Calculated properties

Q: What does r2SCAN+rVV10 give for P41212 TeO2(101) on P42/mnm MgF2(100)?
A: The work of separation per unit area is 0.419 J m⁻², the minimum distance across the interface d_min is 2.20 Å and the interfacial dipole is -1.04 eV.